- SrMg6In2 (P4/mmm), (113) surface: r2SCAN work function Φ 3.64 eV